Simulation summary

| compound | symmetry | case | theory | remark | surface energy [J/m²] |
|---|---|---|---|---|---|
| Sc2ZrN2 | R-3m | (11-20) facet, 11.2 Å thick film | HSE06 hybrid DFT | doubtful: it includes the strain energy of another functional's geometry | 2.13 |